Simulation summary

[r²SCAN+rVV10] polar o-Hf₀.₅Zr₀.₅O₂ co-doped on the cation sublattice with Lu (12.5%) and Nb (12.5%), stress-free, one quasi-random Hf12Zr12Lu4Nb4O64 cell: Z*(Lu), mean = 3.92 e, Z*(Hf), mean = 5.29 e, Z*(Zr), mean = 5.38 e, Z*(Nb), mean = 6.24 e, Z*(O), mean = -2.64 e